Simulation summary

[ωB97X-D3(BJ)] gaseous WMe6, name: hexamethyltungsten: Hirshfeld charge of the tungsten atom = 0.64 e, least positive Hirshfeld charge on one methyl ligand = -0.11 e, maximum Hirshfeld charge on a single methyl ligand = -0.10 e
[HSE06] m-HfO2, Vac_O-Vac_O complex, charge -1, spin 1/2, on the O site with 4 Hf at a mean 2.20 Å and the O site with 4 Hf at a mean 2.20 Å, about Ci symmetry, nucleus: Hf with 7 O at 2.04 to 2.24 Å, 4.05 Å from the atom with the most spin, mean of 2 alike (remark: hardly checked against measurements for such a metal; the orbital term is left out, and may be large; the isotropic part lacks core polarization): ¹⁷⁷Hf principal hyperfine coupling constant (smallest in magnitude) = 4.38 MHz, intermediate-magnitude principal value of the ¹⁷⁷Hf hyperfine tensor = 4.60 MHz, ¹⁷⁷Hf principal hyperfine coupling constant (largest in magnitude) = 4.77 MHz
[r²SCAN on r²SCAN+rVV10 geometries] 180° domain wall on the (21-30) plane in wurtzite Al0.667Ga0.333N, stepped IDB* (a kink each 2½ cells), propagating through movement of those kinks, one randomly drawn configuration (216 sites) (remark: not checked against measurements): domain wall formation energy (DWE) = 324 mJ/m²
[r2SCAN] oxygen interstitial defect in amorphous In-Ga-Zn oxide of metal composition In:Ga:Zn = 2:1:2, at a site where it rests at charge 0 as a peroxide ion, with O bonded to Ga at 1.88 Å, Zn at 2.01 Å, and O bonded to In at 2.12 Å, Zn at 2.16 Å, In at 2.50 Å (remark: a learned potential made the glass; not checked against measurements, and a related check on crystals missed; the RPA puts such levels lower in energy; one site in one model): (0/2−) CTL below the CBM = 0.71 eV
[rev-vdW-DF2] α-cristobalite SiO2(101) with 4.9 single silanols per nm², band of the antisymmetric Zr-Cl stretch of Cl bonded to Zr (one mode per cell) at the reacting site after the step Hf-O-H* + ZrCl4 → Hf-O-ZrCl3* + HCl (earlier: HfCl4 binds at O-H and loses Cl as HCl, then H2O replaces the grafted group's Cl with OH, releasing HCl (three times)), 1.6 nm² cell (remark: such values missed their lab check in r2SCAN+rVV10; the product may have lower forms): harmonic vibrational wavenumber ν̃ = 401 cm-1
[PBEsol] perovskite SrHfO3, (001) film at -1% biaxial strain, space group P21/m, pseudocubic axes a ≤ b, single domain at 0 K and fixed strain (remark: not checked against measurements): ⟨εs⟩ = 28.3, static dielectric constant perpendicular to the film = 31.3, static dielectric constant ε0 in the a direction = 25.6, zero-frequency dielectric constant for E ∥ b = 28.0, static permittivity εc = 31.3
[rev-vdW-DF2] RhSi (Pnma), (101) surface, outer planes as cut: Si/Si/Rh2/Rh2 at depths of 0.0/0.5/0.7/2.4 Å, axes: 5.6 × 3.1 × 6.4 Å (remark: not checked against measurements): electron work function = 5.15 eV
[r²SCAN+rVV10] polar orthorhombic (Pca21) ZrO2 with Ni on 9.38% of the cation sites and compensating vacancies on 4.69% of the O sites, stress-free, one quasi-random Zr29Ni3O61 cell (remark: not checked against measurements): orientationally averaged ε∞ = 5.01
[ωB97M-V/SMD//B3LYP-D4] hydrolysis of the Sn–N bond by liquid water in the Sn(OH)3-NHSn(OH)3 cluster model of an oxidized tin nitride surface, microsolvated by 3 additional waters, hydrolysis in pure water (remark: this method missed its lab check; the change with temperature is unreliable; the metal has fewer neighbors than in many solids, so may react far more easily than its film; the metal may hold too few waters; ωB97M-V's barriers on metals are below measured ones; forms with a further bridge, which can be much lower, were left out): maximum Gibbs energy rise from the reactants or any minimum to a later transition state at 80 °C = 50.6 kJ/mol, log10(k_Eyring/s⁻¹) per bond at 80 °C in pure water = 5.4, maximum Gibbs energy rise from the reactants or any minimum to a later transition state at 160 °C = 50.5 kJ/mol, log10(k_Eyring/s⁻¹) per bond at 160 °C in pure water = 6.9
[r²SCAN ΔSCF on r²SCAN+rVV10 geometries] hydroxyl-terminated α-Al2O3(0001) at a bridging OH coverage of 15.3 nm⁻², Ru atom (in C8H8O2Ru; bonded to 6 C, and to O of the surface) of the adsorbed product of the step Ru(chd)(CO)3 → Ru(chd)(CO)2* + CO (chd = 1,3-cyclohexadiene), adsorbate coverage of 0.73 per nm² (remark: not checked against measurements; the product may have lower forms; less sure for a transition metal in a compound): core-level Ru 3d5/2 binding-energy shift (relative to Ru bonded to 7 C in gaseous Ru(chd)(CO)3) = -1.91 eV, initial-state part of the Ru 3d5/2 shift (relative to Ru bonded to 7 C in gaseous Ru(chd)(CO)3) = -1.25 eV, final-state (screening) part of the Ru 3d5/2 shift (relative to Ru bonded to 7 C in gaseous Ru(chd)(CO)3) = -0.66 eV
[CCSD(T)//PBE0-D3(BJ)] gas-phase reaction GePhCl3 → GeCl3 + Ph (remark: not checked against measurements): bond dissociation enthalpy at 298 K = 374.8 kJ/mol
[r²SCAN+rVV10] polar orthorhombic (Pca21) Hf0.5Zr0.5O2 with Y on 6.25% of the cation sites and F on 3.12% of the anion sites, stress-free, one quasi-random Hf15Zr15Y2O62F2 cell, single domain, axis 1 the long one and 3 along the polarization as counted from fluorite (remark: not checked against measurements): e33 = -1.45 C m⁻², e31 = -1.50 C m⁻², e32 = -1.59 C m⁻², e15 = -0.23 C m⁻², e24 = 0.66 C m⁻²